Simulation summary

r2SCAN+rVV10 predicts that tetragonal KTlCl4 (I41/a, tetragonal) has a second-order elastic constant C11 of 28.5 GPa, a second-order elastic constant C12 of 15.2 GPa, a second-order elastic constant C13 of 12.1 GPa, a second-order elastic constant C33 of 25.4 GPa, a second-order elastic constant C44 of 6.3 GPa and a second-order elastic constant C66 of 8.8 GPa.
r2SCAN+rVV10 gives monoclinic C3H5N7O2 (Cc, monoclinic) a nearest-neighbour H–N distance of 1.03 Å, a nearest-neighbour C–H distance of 1.08 Å, a nearest-neighbour O–N distance of 1.29 Å, a nearest-neighbour C–N distance of 1.30 Å, a minimum N–N interatomic distance of 1.32 Å and a nearest-neighbour C–O distance of 1.33 Å.
r²SCAN gives NbPd2Cu2 (C2/m) an EFG Vzz (Nb) of 5.44 ×10²¹ V/m², an asymmetry parameter η of the Nb EFG tensor of 0.58, a modulus of the niobium nuclear quadrupole coupling e²Qq/h of 42.1 MHz, a max. NQR freq. (Nb) of 6.82 MHz, an EFG Vzz (Pd) of -5.57 ×10²¹ V/m² and an asymmetry parameter η of the Pd EFG tensor of 0.18.
r2SCAN+rVV10 gives K4LiCe3S8 (R-3m) a magnetisation μ0M of 0.028 T and a spin polarization at the Fermi level of 100 %.